Computed values

With r²SCAN with HSE06 band edges, we obtain for Li on the Sr site (LiSr) in Ruddlesden-Popper TiSr₂O₄ in I4/mmm, tetragonal an acceptor ionization energy (-1/0) of 0.76 eV and a (-1/0) thermodynamic transition level below the conduction band edge of 2.76 eV. Calculations on N on the O site (NO) in Hg₂AsO₄F in C2/c, monoclinic (at (0.2, 0.34, 0.68), Wyckoff 8f) with r²SCAN with HSE06 band edges yield an unpaired-spin count for q = 0 of 1 and an unpaired-spin count for q = -1 of 0.00. Calculations on F on the O site (FO) in GeSiO₄ in P3₁21, trigonal (Wyckoff 6c, x = 0.13, y = 0.72, z = 0.79) with r²SCAN with HSE06 band edges yield a free-to-bound emission linewidth at room temperature (hole capture in charge state 0) of 0.93 eV. Calculations on Ruddlesden-Popper MnCa₂O₄ (001) in I4₁/acd, tetragonal (outermost layer O, subsurface Ca, from the bulk band edges) with r²SCAN+U yield an ionization potential of 4.43 eV. Calculations on a neutral vacancy on the Sr sublattice (VSr) in Pd₂SrP₄ in Fddd, orthorhombic (Sr-rich growth conditions) with r2SCAN meta-GGA yield an energy of formation with atoms fixed at their unrelaxed positions of 3.92 eV and a Δμ_tot of 0.0 μ_B. Calculations on the Mg–vacancy complex (MgAl–VAl) in α-Al₂O₃ in R3̄c, rhombohedral with HSE06 hybrid DFT (remark: Mg_Al–v_Al(-4) may not be converged; Mg_Al–v_Al can rearrange into a lower defect; v_Al can rearrange into a lower defect) yield a binding energy of the complex for EF at midgap (positive means attraction) of -1.12 eV and a binding energy of the complex for EF at the CBM (positive means attraction) of -1.12 eV. With r²SCAN+rVV10 with HSE06 band edges, we obtain for Sc vacancy in ScInTe3 in Cmc21 (in the growth that favours it most) (remark: further charges may be stable) a defect formation energy at the valence band maximum (q = +1) of 1.63 eV, a defect formation energy at the valence band maximum (q = 0) of 1.89 eV, a defect formation energy at the valence band maximum (q = -1) of 2.12 eV, a defect formation energy at the valence band maximum (q = -2) of 2.64 eV and a defect formation energy at the valence band maximum (q = -3) of 3.04 eV. Calculations on the dilute limit of Mn doping in hexagonal close-packed Re with r2SCAN meta-GGA (remark: it replaces Re) yield a solution enthalpy referenced to the pure solute element of 0.42 eV, an E_sol at the solubility limit of 0.47 eV, a volume change ΔV of -1.5 Å³ per solute atom and a magnetic moment m of the solute of 3.0 μ_B. With r2SCAN meta-GGA, we obtain for Ni₁₂Ca₂P₇ (112̄0) in P6̄, hexagonal (outermost layer P, subsurface Ni (out of NiP) and Ni and, on the other side, outermost layer P (out of NiP), subsurface 2 Ni) a mean E_surf of 1.46 J m-2 and a tensile surface stress averaged over both faces and all in-plane directions of 1.1 N/m. With r2SCAN meta-GGA, we obtain for Ni₁₆V₆Si₇ G-phase (100) (outermost layer 4 Si, subsurface V) a work function φ of 4.81 eV. With r²SCAN+rVV10, we obtain for NH₄SnSO₄F (001) in P2₁/c, monoclinic (outermost layer HO (out of HO₂), subsurface O, NS (out of NHS), H (out of NHS), O, 2 H, F, O (out of HO₂), Sn, Sn, HO₂, F, O, 2 H, O, NHS, NHS, O, 2 H, O, F, HO₂ and Sn) a position of filled surface states above the valence band edge of 0.83 eV, a bulk CBM minus lowest unoccupied surface-state energy of 1.03 eV and a scalar surface stress ½ Tr f (positive if tensile) of -0.1 N/m. Calculations on Ti₂ZrN₄ (001) in Cmcm, orthorhombic (outermost layer a half layer of ZrN, subsurface N) with r2SCAN meta-GGA yield an out-of-plane displacement of outer nitrogen atoms (positive away from the slab centre) of 0.04 Å and an out-of-plane displacement of outer zirconium atoms (positive away from the slab centre) of -0.41 Å. Calculations on a Se-on-Ga antisite (SeGa) in Ga₂CaSe₄ in Fddd, orthorhombic (Wyckoff position 32h (0.08, 0.3, 0.25)) with HSE06 hybrid DFT yield a (+1/+3) thermodynamic transition level above the valence band edge of 0.34 eV, a (+1/+3) thermodynamic transition level below the conduction band edge of 2.70 eV, a (-3/-1) thermodynamic transition level above the valence band edge of 2.43 eV and a (-3/-1) thermodynamic transition level below the conduction band edge of 0.61 eV. Calculations on the (210) surface of SrCaTi2O6 in Pmc21 (ending in O over O and O, from the bulk band edges) with r2SCAN meta-GGA yield an electron affinity (EA) of 4.01 eV. Calculations on ZnBa₂TeO₆ (011̄2) in R3̄m, rhombohedral (outermost layer Ba, subsurface O) with r2SCAN meta-GGA yield a scalar surface stress ½ Tr f (positive if tensile) of 0.8 N/m. Calculations on Sc₂S (001) in P4/nmm, tetragonal (outermost layer S, subsurface Sc) with r2SCAN meta-GGA yield a work function φ of 3.57 eV.